According to r2SCAN+rVV10, the removal of one surface atom as WI5(g) on bare W(110) following iodine adsorption, 10.6 × 10¹⁴ cm⁻² I added (0.85 nm² surface cell) (remark: not checked against measurements; a rebuilt layer, which a real surface needn't reach; an upper bound) has a removal energy (at the easiest site found, with any ligands taken from the surface) of 2.71 eV.
According to r2SCAN, an O atom (bonded to 2 Ga and 1 Zn; 2.91 Å from the defect) at an O vacancy with one H 3.9 Å away (charge -1; as H on metal; the missing O was bonded to 2 Ga and 2 Zn; the metals nearest to the vacant site are Ga at 1.4 Å, Ga at 1.7 Å, Ga at 2.1 Å, Ga at 3.0 Å and Ga at 3.6 Å) in a-Ga-Zn-O (cation ratio Ga:Zn = 5:1) (remark: such values missed their lab check; a learned potential made the glass; metals trap two of the electrons) has a quadrupole coupling C_Q of ¹⁷O of 4.12 MHz and a field-gradient asymmetry η of 0.49.
At the r2SCAN+rVV10 level, the band of the symmetric Si-C stretch of CH3 bonded to Si (mixed with the symmetric Si-O stretch of O bonded to two Si; one mode per cell) at the reacting site before the step O-SiMe3* + ZrCl4 → O-ZrCl3* + SiMe3Cl (earlier: SiMe3(NMe2) binds at O-H and loses NMe2 as HNMe2) on α-cristobalite SiO2(101) with 4.9 single silanols per nm² (1.6 nm² cell) (remark: not checked against measurements; less sure, as it couples to atoms that were held) shows an infrared intensity (per cell, field normal to the surface) of 5.8 km/mol.
According to rev-vdW-DF2, the reaction MoO2(acac)2* + O* → MoO2(CH3C(O)CHC(CH2)O)(acac)* + OH* on Mo(321) precovered with 7.8 O per nm² (1.67 nm² cell, acac: acetylacetonate) (remark: this method missed its lab check on clean surfaces' barriers; the layer rearranges into a higher form than its reference, and a lower one may exist; no saddle, and the path may rise further) has an energy of the proposed path's top above the separately adsorbed reactants of 1.25 eV.
According to r2SCAN, cleavage through a sheet of Hf on Ru sites in the (0001) plane of Ru in P63/mmc (3.95 Hf per nm² or 1 per 4 primitive cells of the plane, neutral cell, cut between atomic planes 2.13 Å apart) has a rigid separation energy (at a rigid opening of 0.25 Å) of 0.420 J/m², a rigid separation energy (at a rigid opening of 0.45 Å) of 1.079 J/m², a rigid separation energy (at a rigid opening of 0.57 Å) of 1.512 J/m², a rigid separation energy (at a rigid opening of 0.65 Å) of 1.802 J/m², a rigid separation energy (at a rigid opening of 0.9 Å) of 2.664 J/m² and a rigid separation energy (at a rigid opening of 1.4 Å) of 4.003 J/m².
At the r2SCAN level, a Zn atom (bonded to 4 O and 1 H; to 4 O without the defect; 2.08 Å from the defect) at interstitial H (charge -1; as H on metal; nearest metals In at 1.8 Å, Zn at 2.1 Å, Ga at 2.7 Å, Zn at 3.1 Å and Ga at 3.5 Å) in amorphous phase of In-Ga-Zn-O with 3:2:1 cation stoichiometry (remark: not checked against measurements; a learned potential made the glass; usually not the lowest form at this charge; without the cell's charged background, about 0.2 eV higher per unit of positive charge; with the core hole its sign may differ) shows an initial-state Zn 1s binding-energy shift (relative to its element's mean in the defect-free film) of 0.14 eV and an initial-state Zn 1s binding-energy shift (relative to the same atom without the defect) of -0.21 eV.
At the binary-encounter-Bethe (BEB) theory on G0W0 levels//ωB97X-D3(BJ) level, gaseous ZrCl3(SMe) (name: trichloro(methanethiolato)zirconium) (remark: not checked against measurements) shows an electron-impact ionization rate coefficient (Maxwellian electrons, kT = 2 eV) of 4.6e-16 m³/s, an electron-impact ionization rate coefficient (Maxwellian electrons, kT = 3 eV) of 4.3e-15 m³/s, an electron-impact ionization rate coefficient (Maxwellian electrons, kT = 5 eV) of 3e-14 m³/s and an electron-impact ionization rate coefficient (Maxwellian electrons, kT = 10 eV) of 1.5e-13 m³/s.
At the PBEsol on HSE06 geometries level, the N-N pair (N_{O}–N_{O}) in θ-aluminum(III) oxide (charge -1, spin 1/2, on the O site with 3 Al at a mean 1.79 Å and the O site with 3 Al at a mean 1.79 Å, about C2h symmetry, nucleus: O with 3 Al at 1.75 to 1.87 Å, 3.04 Å from the atom with the most spin, mean of 2 alike) (remark: this charge is never the stable one) shows an isotropic ¹⁷O hyperfine coupling a of -2.62 MHz, an axial ¹⁷O hyperfine coupling b (A∥ = a + 2b) of -1.84 MHz, a quadrupole coupling eQVzz/h of ¹⁷O of 3.74 MHz and a net spin on the atom (in its Voronoi cell) of 0.013 electrons.
According to r2SCAN, vacancy-mediated migration of Si in OsAl in Pm-3m (starting pair Si_Os–V_Os, lowest pair with Si at Al's site, elemental or spontaneous-vacancy rich limits, no competing compounds) (remark: this method missed its lab check; an upper bound; diffusion in real samples may be far faster) has an activation energy of diffusion with equilibrium vacancies (Os-rich) of 2.93 eV and an activation energy of diffusion with equilibrium vacancies (Al-rich) of 2.04 eV.
At the r2SCAN+rVV10 level, a freestanding Hf0.5Zr0.5O2 membrane with (010) faces and 6 cation layers, derived from the monoclinic P21/c polymorph (ordering: alternating Hf/Zr planes, surface substitution: O → 2 F, substitutions per face per cell: 2, cell area: 27 Å²) (remark: not checked against measurements) shows a mean cation Bader charge in cation layer 1 (counted from the face with the higher vacuum level) of 2.75 e, a mean cation Bader charge in cation layer 2 (counted from the face with the higher vacuum level) of 2.66 e, a mean cation Bader charge in cation layer 3 (counted from the face with the higher vacuum level) of 2.66 e, a mean cation Bader charge in cation layer 4 (counted from the face with the higher vacuum level) of 2.66 e, a mean cation Bader charge in cation layer 5 (counted from the face with the higher vacuum level) of 2.67 e and a mean cation Bader charge in cation layer 6 (counted from the face with the higher vacuum level) of 2.77 e.
According to r2SCAN+rVV10, a loss peak (mostly the scissor of NH2 bonded to two Hf) in the infrared difference spectrum (after less before, reacting groups only, field normal to the surface, 20 cm-1 line width) of the step N-H* + SiMe3(NMe2) → N-SiMe3* + HNMe2 on m-HfO2(001), aminated, with bridging NH2 and bridging OH densities of 3.8 and 3.8 per nm² respectively (cell area 1.1 nm²) (remark: not checked against measurements; the product may have lower forms) has an infrared intensity lost (per cell, as that of one line of the same height) of 24 km/mol.
At the G0W0@ωB97X-D3(BJ)//ωB97X-D3(BJ) level, gaseous Ti(OMe)4(SMe2) (name: (dimethyl sulfide)tetramethoxotitanium) (remark: not checked against measurements) shows a binding energy of occupied level 7 (counted from the highest, with levels of like energy grouped) of 11.6 eV, a binding energy of occupied level 8 (counted from the highest, with levels of like energy grouped) of 12.9 eV, a binding energy of occupied level 9 (counted from the highest, with levels of like energy grouped) of 14.3 eV, a binding energy of occupied level 10 (counted from the highest, with levels of like energy grouped) of 14.4 eV, a binding energy of occupied level 11 (counted from the highest, with levels of like energy grouped) of 14.8 eV and a binding energy of occupied level 12 (counted from the highest, with levels of like energy grouped) of 14.8 eV.
At the r2SCAN level, the B-Be pair (B_{Ga}–Be_{Ga}) in GaN (gallium mononitride) (charge 0, Cs symmetry, local vibrational mode: the 8th highest of 11, in a phonon gap) (remark: its lab check passed, but had no case like this) shows an isotope shift of the harmonic wavenumber (¹⁰B in place of ¹¹B at the defect's B) of 0.7 cm-1.
According to r2SCAN+rVV10, the ligand transfer F* + SOCl2 → Cl* + SOFCl, which hands Cl to a top Ga atom (originally bonded to 5 F) on fivefold-coordinated site on GaF3(01-12) (2.01 nm² surface cell) (remark: the ligand ends on another atom) has a zero-point correction to the reaction energy (from the separated reactants to the separated products) of 0.01 eV.
According to r2SCAN+rVV10, the reaction Zn(C2H5)2(g) + H* → ZnC2H5* + C2H6(g) (exchange with a surface group; the molecule's C atom bonds to the surface group's H atom, and the rest of the molecule stays on the surface) at a surface N atom on AlN (000-1) surface, H-covered (three-quarter H coverage of the outermost atoms, 1.00 nm² cell) (remark: its k-points omit Γ, so the gap may be too wide) has a highest occupied level of the slab (before the step, relative to vacuum) of -4.26 eV, a lowest unoccupied level of the slab (before the step, relative to vacuum) of -0.69 eV and a highest occupied level of the slab (after the step, with any gaseous product gone, relative to vacuum) of -4.72 eV.
At the PBEsol level, rs-ZnO with 25 cation% Li and 25 cation% Ga (cell and ions relaxed to zero stress, single Zn24Li12Ga12O48 SQS cell) (remark: the same calculation in HSE06 missed its lab check) shows a theoretical band gap (counting any defect levels) of 1.61 eV.